Crystal  Space group  Method  Remark  BaMnAl3–BaMnIn3 mixing energy (Pm-3m endmembers as reference) [meV per atom]
BaMnAlIn2  P4/mmm  PET-OMat-S (machine-learned potential)  doubtful: the cell and its end members may not have kept one structure  23.13